First-principles data

HSE06 on r2SCAN geometries gives an O atom (bonded to 2 Ga and 1 Zn; 3.31 Å from the defect) at an O vacancy (charge 0; the missing O was bonded to 1 Ga and 3 Zn; nearest metals Ga at 1.6 Å, Zn at 1.7 Å, Zn at 2.6 Å, Zn at 2.8 Å and Ga at 3.2 Å) in amorphous Ga-Zn mixed oxide with a molar Ga-to-Zn ratio of 1:5 (remark: such values missed their lab check; a learned potential made the glass; the sign means little, as η is near 1) a C_Q (e²qQ/h) of ¹⁷O of -5.13 MHz.
HSE06 on r2SCAN geometries predicts that an O atom (bonded to 1 In and 2 Ga; 3.33 Å from the defect) at an O vacancy holding one H (charge +1; as H on metal; the missing O was bonded to 1 In and 2 Ga; nearest metals Ga at 1.9 Å, In at 2.3 Å, Ga at 2.5 Å, Ga at 2.8 Å and Ga at 3.5 Å) in amorphous In-Ga mixed oxide with a molar In-to-Ga ratio of 1:2 (remark: such values missed their lab check; a learned potential made the glass; the sign means little, as η is near 1) has a C_Q (e²qQ/h) of ¹⁷O of 2.09 MHz.
LAK on r2SCAN geometries gives an O atom (bonded to 2 Ga and 1 Zn; 3.76 Å from the defect) at an O vacancy (charge 0; the missing O was bonded to 2 Ga and 1 Zn; nearest metals Ga at 1.4 Å, Zn at 1.9 Å, Ga at 2.0 Å, Ga at 3.3 Å and Ga at 3.4 Å) in amorphous Ga-Zn mixed oxide with a molar Ga-to-Zn ratio of 1:1 (remark: such values missed their lab check; a learned potential made the glass) a C_Q (e²qQ/h) of ¹⁷O of 5.06 MHz.
r²SCAN gives an O atom (bonded to 2 In, 1 Ga and 1 Zn; 2.78 Å from the defect) at an O vacancy with one H 3.5 Å away (charge -1; as H on metal; the missing O was bonded to 1 In and 3 Zn; the metals nearest to the vacant site are In at 1.6 Å, In at 1.8 Å, Zn at 2.0 Å, Zn at 3.6 Å and In at 3.9 Å) in amorphous InGaZnO$_4$ generated with a cooling rate of 270 K/ps (remark: such values missed their lab check; a learned potential made the glass; metals trap two of the electrons, and in HSE06 such forms are almost never as stable as charge +1; includes a lasting rearrangement of the glass; the sign means little, as η is near 1) a C_Q (e²qQ/h) of ¹⁷O of 3.42 MHz and an electric field gradient asymmetry parameter of 0.99.
r²SCAN gives an O atom (bonded to 2 Ga and 2 Zn; 2.53 Å from the defect) at an O vacancy (charge +2; the missing O was bonded to 1 Ga and 2 Zn; nearest metals Zn at 1.8 Å, Ga at 2.4 Å, Zn at 2.5 Å, Zn at 2.7 Å and Ga at 2.8 Å) in amorphous In-Ga-Zn-O (In:Ga:Zn = 1:3:6) (remark: such values missed their lab check; a learned potential made the glass; includes a lasting rearrangement of the glass) a C_Q (e²qQ/h) of ¹⁷O of 2.45 MHz and an electric field gradient asymmetry parameter of 0.51.
LAK on r2SCAN geometries gives an O atom (bonded to 2 Ga and 1 Zn at 1.80 to 1.93 Å) in amorphous Ga-Zn mixed oxide with a molar Ga-to-Zn ratio of 5:1 (defect-free quenched configuration #6) (remark: such values missed their lab check; a learned potential made the glass) a C_Q (e²qQ/h) of ¹⁷O of 4.56 MHz.
LAK on r2SCAN geometries gives an O atom (bonded to 3 In; 3.17 Å from the defect) at an O vacancy holding two H (charge +2; as one H on metal and a hydroxyl; the missing O was bonded to 1 In, 1 Ga and 1 Zn; nearest metals Ga at 1.7 Å, In at 2.3 Å, Zn at 2.4 Å, In at 3.3 Å and Zn at 3.4 Å) in amorphous In-Ga-Zn-O (In:Ga:Zn = 2:1:2) (remark: such values missed their lab check; a learned potential made the glass) a C_Q (e²qQ/h) of ¹⁷O of 3.15 MHz.
HSE06 on r2SCAN geometries predicts that an O atom (bonded to 4 In; to 4 In and 1 Ga without the defect; 2.89 Å from the defect) at an O vacancy (charge 0; the missing O was bonded to 1 In and 2 Ga; nearest metals Ga at 1.7 Å, Ga at 2.0 Å, In at 2.4 Å, In at 2.9 Å and Ga at 3.7 Å) in amorphous In-Ga oxide (In:Ga = 2:1) (remark: such values missed their lab check; a learned potential made the glass; it may ionize in a larger cell) has a C_Q (e²qQ/h) of ¹⁷O of -2.00 MHz.
HSE06 on r2SCAN geometries gives an O atom (bonded to 1 In, 1 Ga and 1 Zn; 3.76 Å from the defect) at an O vacancy holding one H (charge -1; as H on metal; the missing O was bonded to 3 In and 1 Zn; nearest metals In at 1.8 Å, In at 2.1 Å, Zn at 2.2 Å, In at 2.3 Å and Ga at 3.2 Å) in amorphous In-Ga-Zn-O (In:Ga:Zn = 2:1:1) (remark: such values missed their lab check; a learned potential made the glass; it may ionize in a larger cell; metals trap two of the electrons, and in HSE06 such forms are almost never as stable as charge +1; the sign means little, as η is near 1) a C_Q (e²qQ/h) of ¹⁷O of 5.03 MHz.
LAK on r2SCAN geometries predicts that an O atom (bonded to 2 In and 2 Zn at 1.94 to 2.19 Å) in amorphous In-Zn mixed oxide with a molar In-to-Zn ratio of 2:1 (defect-free quenched configuration #3) (remark: such values missed their lab check; a learned potential made the glass) has a C_Q (e²qQ/h) of ¹⁷O of 1.45 MHz.
LAK on r2SCAN geometries gives an O atom (bonded to 3 Ga at 1.85 to 1.90 Å) in amorphous Ga2O3 (defect-free, quenched sample 8) (remark: such values missed their lab check; a learned potential made the glass) a C_Q (e²qQ/h) of ¹⁷O of 5.60 MHz.
HSE06 on r2SCAN geometries predicts that an O atom (bonded to 2 Ga and 1 Zn; 3.33 Å from the defect) at interstitial H (charge -1; as a hydroxyl; nearest metals Ga at 2.4 Å, Zn at 2.5 Å, Zn at 2.6 Å, Zn at 2.6 Å and Ga at 2.7 Å) in amorphous Ga-Zn mixed oxide with a molar Ga-to-Zn ratio of 2:1 (remark: such values missed their lab check; a learned potential made the glass; metals trap two of the electrons; includes a lasting rearrangement of the glass) has a C_Q (e²qQ/h) of ¹⁷O of 5.52 MHz.
HSE06 on r2SCAN geometries predicts that an O atom (bonded to 2 In and 2 Ga; 3.85 Å from the defect) at an O vacancy holding two H (charge 0; as two H on metals; the missing O was bonded to 3 In and 1 Ga; nearest metals In at 2.1 Å, Ga at 2.2 Å, In at 2.4 Å, In at 2.4 Å and Ga at 3.7 Å) in amorphous In-Ga-Zn-O (In:Ga:Zn = 3:2:1) (remark: such values missed their lab check; a learned potential made the glass) has a C_Q (e²qQ/h) of ¹⁷O of -1.24 MHz.
r²SCAN gives an O atom (bonded to 1 In and 2 Ga; 2.33 Å from the defect) at interstitial H (charge -1; as a hydroxyl; nearest metals Zn at 2.3 Å, Ga at 2.5 Å, In at 2.7 Å, In at 3.0 Å and Ga at 3.1 Å) in amorphous In-Ga-Zn oxide (In:Ga:Zn = 2:3:1) (remark: such values missed their lab check; a learned potential made the glass; it may ionize in a larger cell; metals trap two of the electrons, and in HSE06 such forms are almost never as stable as charge +1; includes a lasting rearrangement of the glass) a C_Q (e²qQ/h) of ¹⁷O of 5.43 MHz and an electric field gradient asymmetry parameter of 0.40.
r²SCAN gives an O atom (bonded to 2 In and 1 Zn; 3.00 Å from the defect) at interstitial H (charge -1; as a hydroxyl; nearest metals Zn at 2.6 Å, In at 2.7 Å, Ga at 2.8 Å, Zn at 2.8 Å and In at 2.8 Å) in amorphous In-Ga-Zn oxide (In:Ga:Zn = 5:1:6) (remark: such values missed their lab check; a learned potential made the glass; it may ionize in a larger cell; metals trap two of the electrons, and in HSE06 such forms are almost never as stable as charge +1) a C_Q (e²qQ/h) of ¹⁷O of 3.06 MHz and an electric field gradient asymmetry parameter of 0.69.
HSE06 on r2SCAN geometries predicts that an O atom (bonded to 3 Ga; 1.62 Å from the defect) at an O vacancy holding two H (charge +2; as one H on metal and a hydroxyl; the missing O was bonded to 1 In and 2 Ga; nearest metals Ga at 1.8 Å, Ga at 1.9 Å, In at 2.5 Å, Ga at 3.2 Å and Ga at 3.6 Å) in amorphous In-Ga mixed oxide with a molar In-to-Ga ratio of 1:5 (remark: such values missed their lab check; a learned potential made the glass) has a C_Q (e²qQ/h) of ¹⁷O of 2.73 MHz.